Calculations on the reaction O-H* + Mo(NtBu)2(NMe2)2 → O-Mo(NtBu)(NHtBu)(NMe2)2* (Mo(NtBu)2(NMe2)2 = bis(tert-butylimido)bis(dimethylamido)molybdenum) on OH-terminated amorphous Al<sub>2</sub>O<sub>3</sub> (7.2 OH nm⁻²) (slab cell with a surface area of 2.22 nm²) with optB88-vdW//r²SCAN+rVV10 (remark: r2SCAN+rVV10 missed its lab check on barriers; a lower path may exist; a proton moves first, over the path's highest saddle; includes a surface proton's move; one patch of a glass that a learned potential made; the slab has a lower form) yield an activation barrier (from the adsorbed state) of 0.01 eV.

Calculations on an O vacancy with added H near the interface of SiO2 on 4H-SiC(11-20) (0.6 Å into the a-SiO<sub>2</sub> from interface 1) with HSE06 (remark: one site in one model; one charge is only metastable; the passivant doesn't stay bonded at the defect; this method missed its lab check) yield a transition level above valence band of 4H-SiC (+3/+2) of -0.56 eV, a transition level above valence band of 4H-SiC (+3/+1) of -0.67 eV and a transition level above valence band of 4H-SiC (+2/+1) of -0.77 eV.

With PBEsol on HSE06 geometries, we obtain for interstitial B in diamond cubic Si in Fd-3m (charge 0, spin 1/2, about Cs symmetry, nucleus: Si with 1 B at 1.98 Å and 3 Si at 2.36 to 2.52 Å, part of the defect, 1.98 Å from the atom with the most spin) (remark: this charge is never the stable one) a net spin on the atom (in its Voronoi cell) of 0.039 electrons.

Calculations on the reaction Si2H6* → 2 SiH3* on Si-terminated C54-TiSi2(111) precovered with 10.3 Cl per nm² (1.36 nm² cell) with rev-vdW-DF2 (remark: not checked against measurements; the surface itself rearranges; the layer rearranges into a lower form than its reference; an adsorbed state may be short-lived; it may split as it lands; the layer has a lower arrangement that the search missed; may include a further rebuilding of the surface) yield a reaction energy (each species adsorbed separately) of 0.72 eV.